DFT results

With rVV10, we obtain for ZrSn2SSe5 (P3m1, #156) a formation energy per atom of -0.7 eV per atom.
With PET-MAD-S 1.6 (machine-learned potential), we obtain for Au2CdSnTe4 (I-42m, #121) a formation energy per atom of -0.2 eV per atom.
With PET-OMAD-S+D3(BJ) (machine-learned potential), we obtain for Sr3PBr3 (Pm-3m, #221) a formation energy per atom of -2.0 eV per atom.
Calculations on TiFe4S4 (I4/m, #87) with PBEsol yield a formation energy per atom of -0.6 eV per atom.